Computed values

LDA gives B2 IrLu a ΔHf of -0.92 eV/atom. Experimentally, it has a formation enthalpy of -171 kJ/mol (298 K, high temperature calorimetry).
HSE06 gives AlB2-type B2V a ΔHf of -0.80 eV/atom. Experimentally, B2V (P6/mmm) has a formation enthalpy of -203.9 kJ/mol, or -0.7044 eV/atom (hexagonal).